Computed values

r²SCAN+rVV10 run on one Xe atom on free-standing monolayer h-BN with a four-atom hole (one N and its three neighbours) whose 6 rim atoms are replaced by O, at the transition state for passing through (remark: within the noise) finished: imaginary frequency along the reaction coordinate with the sheet fixed = 65 1/cm
r²SCAN+rVV10 run on single Ne atom on a pristine freestanding hexagonal SiO2 bilayer, at the transition state for passing through (remark: within the noise) finished: imaginary frequency along the reaction coordinate with the sheet fixed = 71 1/cm
r²SCAN+rVV10 run on one Ar atom on free-standing graphene with a six-atom hole (one ring) whose 6 rim atoms are replaced by O, at the transition state for passing through (remark: within the noise) finished: imaginary frequency along the reaction coordinate with the sheet fixed = 66 1/cm
r²SCAN+rVV10 run on one CH4 molecule + free-standing holey graphene (ten-atom vacancy of two fused rings, 8 rim atoms each decorated with a single H), at the transition state for passing through finished: imaginary frequency along the reaction coordinate with the sheet fixed = 119 1/cm
r²SCAN+rVV10 run on one Kr atom on free-standing pristine hexagonal bilayer SiO2, at the transition state for passing through (remark: within the noise) finished: imaginary frequency along the reaction coordinate with the sheet fixed = 87 1/cm
r²SCAN+rVV10 run on one Xe atom on free-standing graphene with a six-atom hole (one ring) whose 6 rim atoms each carry one H, at the transition state for passing through (remark: within the noise) finished: imaginary frequency along the reaction coordinate with the sheet fixed = 81 1/cm
r²SCAN+rVV10 run on single He atom on freestanding graphene with a pore formed by removing one C₆ ring and replacing the 6 edge atoms with O, at the transition state for passing through (remark: within the noise) finished: imaginary frequency along the reaction coordinate with the sheet fixed = 67 1/cm